Compound  Case  Functional  Remark  Log10 of the reaction probability per collision from the gas (300 °C, if the layer doesn't block it)
SiH₃N(CH₃)₂(ads) → N(CH₃)₂(ads) + SiH₃(ads) on Mo₃Si(110) (Si termination, O precoverage 16.3 nm⁻²)  simulation cell of 1.35 nm² in the surface plane  harmonic transition-state theory on RPBE//rev-vdW-DF2  the barrier may be too high, as the path starts above the reactants' lowest state; the surface itself rearranges; counts from the reactant's rearranged layer; the top may be too high, as its layer is in a higher form than the reactant's; the search may have missed a lower arrangement of the layer; may include a further rebuilding of the surface; any barrier to entering the layer is left out; may be too fast, as any rise to the separated fragments isn't counted  -23.5
reaction Ir(C2H4)2(Cp)* → Ir(C2H4)2* + (Cp)* on Ir(211) precovered with 7.7 O per nm²  simulation cell of 1.82 nm² in the surface plane  harmonic transition-state theory on RPBE//rev-vdW-DF2  the barrier may be too high, as the path starts above the reactants' lowest state; a lower path may have been missed; any barrier to entering the layer is left out; DFT didn't follow the whole path; may be too fast, as any rise to the separated fragments isn't counted  -20.2
the reaction HCOOH* → HCO* + OH* on Mo(321) precovered with 2.4 (Cp) per nm²  1.67 nm² cell  harmonic transition-state theory on r2SCAN+rVV10//rev-vdW-DF2  the same calculation in rev-vdW-DF2 missed its lab check on clean surfaces' barriers; the layer has a lower arrangement that the search missed; any barrier to entering the layer is left out  0.0
the reaction Ru(cymene)(chd)* → Ru(chd)* + cymene* on Ru(0001) precovered with 5.7 NH per nm²  1.59 nm² cell, chd: 1,3-cyclohexadiene, cymene: p-cymene  harmonic transition-state theory on RPBE//rev-vdW-DF2  the path may rise further; any barrier to entering the layer is left out; only an estimate, as no saddle converged; may be too fast, as any rise to the separated fragments isn't counted  -28.3
the reaction SiH2Cl2* → SiH2Cl* + Cl* on Ni/Si-terminated NiSi(111) precovered with 8.6 CO per nm²  1.16 nm² cell  harmonic transition-state theory on RPBE//rev-vdW-DF2  the barrier may be too high, as the path starts above the reactants' lowest state; the layer rearranges into a higher form than its reference, and a lower one may exist  -42.6
MoSi₂(112) surface reaction MoCl₅* → MoCl₄* + Cl* (tetragonal structure, Si-terminated slab, 6.5 at./nm² of preadsorbed Cl)  simulation cell of 1.24 nm² in the surface plane  harmonic transition-state theory on optB88-vdW//rev-vdW-DF2  the same calculation in rev-vdW-DF2 missed its lab check on clean surfaces' barriers; the barrier may be far too high, as the path may not begin at the reactant's lowest pose; the saddle has no imaginary mode on a rigid slab; the surface itself rearranges; the layer rearranges into a higher form than its reference, and a lower one may exist; may include a further rebuilding of the surface; the saddle is mainly another motion than the bond's breaking; may be too fast, as any rise to the separated fragments isn't counted; further bonds break past the saddle  -12.1
AlCl₃* → AlCl₂* + Cl* on Al/Ni-terminated NiAl(110) with 3.0 Me-amd per nm²  1.64 nm² cell, Me-amd: N,N'-dimethylacetamidinate  harmonic transition-state theory on r2SCAN+rVV10//rev-vdW-DF2  the same calculation in rev-vdW-DF2 missed its lab check on clean surfaces' barriers; any barrier to entering the layer is left out; may be too fast, as any rise to the separated fragments isn't counted  0.0
reaction Al(C₂H₅)₃* → Al(C₂H₅)₂* + C₂H₅* on Al/Rh-terminated RhAl(110) precovered with 9.9 F per nm²  simulation cell of 1.01 nm² in the surface plane  harmonic transition-state theory on RPBE//rev-vdW-DF2  the layer has a lower arrangement that the search missed; the surface itself rearranges; counts from the reactant's rearranged layer; the top may be too high, as its layer is in a higher form than the reactant's; the search may have missed a lower arrangement of the layer; may include a further rebuilding of the surface; any barrier to entering the layer is left out; may be too fast, as any rise to the separated fragments isn't counted  -6.3
HCN(ads) → CH(ads) + N(ads) on NbSi₂(101̄2) (Si termination, Cl precoverage 3.9 nm⁻²)  simulation cell of 1.53 nm² in the surface plane  harmonic transition-state theory on rev-vdW-DF2  this method missed its lab check on clean surfaces' barriers; the barrier may be far too high, as the path may not begin at the reactant's lowest pose; any barrier to entering the layer is left out  0.0
Al(CH₃)₃* dissociation into Al(CH₃)₂* and CH₃* on Cl-precovered Rh(111) (6.0 Cl/nm²)  simulation cell of 1.01 nm² in the surface plane  harmonic transition-state theory on r2SCAN+rVV10//rev-vdW-DF2  the same calculation in rev-vdW-DF2 missed its lab check on clean surfaces' barriers; the layer rearranges into a higher form than its reference, and a lower one may exist; any barrier to entering the layer is left out; the slab's lower magnetic state isn't used; may be too fast, as any rise to the separated fragments isn't counted  0.0
reaction Ti(N(CH3)2)2Cl2* → Ti(N(CH3)2)2Cl* + Cl* on Al-terminated γ-TiAl(110) precovered with 5.8 C2H5 per nm²  simulation cell of 1.37 nm² in the surface plane  harmonic transition-state theory on RPBE//rev-vdW-DF2  the barrier may be too high, as the path starts above the reactants' lowest state; the surface itself rearranges; may include the slab's own magnetism; the program warned about an electronic state; the layer rearranges into a higher form than its reference, and a lower one may exist; may include a further rebuilding of the surface; may be too fast, as any rise to the separated fragments isn't counted  -30.3
reaction AlH3(N(CH3)3)* → AlH2(N(CH3)3)* + H* on Al-terminated RuAl(100) precovered with 2.5 (EtCp) per nm²  simulation cell of 1.61 nm² in the surface plane  harmonic transition-state theory on rev-vdW-DF2  this method missed its lab check on clean surfaces' barriers; the layer rearranges into a higher form than its reference, and a lower one may exist; the search may have missed a lower arrangement of the layer; any barrier to entering the layer is left out; may be too fast, as any rise to the separated fragments isn't counted  -4.1